Computed values

hybrid DFT (HSE06) run on germanium, S_Ge-V_Ge, at the measured lattice, charge -1, spin 1/2, about Cs symmetry, nucleus: Ge with 4 Ge at 2.45 to 2.51 Å, 4.44 Å from the atom with the most spin, mean of 2 alike (remark: probably depends on the cell's size; sensitive to the k-mesh; the isotropic part lacks core polarization) finished: ⁷³Ge Fermi contact hyperfine interaction = -7.51 MHz, anisotropic ⁷³Ge hyperfine coupling constant b (A∥ = a + 2b) = -0.82 MHz
hybrid DFT (HSE06) run on rutile germanium oxide, Hg_Ge, charge +1, spin 1/2, about D2h symmetry, nucleus: Ge with 6 O at 1.86 to 1.94 Å, 3.49 Å from the atom with the most spin, mean of 4 alike (remark: the isotropic part lacks core polarization) finished: ⁷³Ge Fermi contact hyperfine interaction = 0.56 MHz, anisotropic ⁷³Ge hyperfine coupling constant b (A∥ = a + 2b) = -0.06 MHz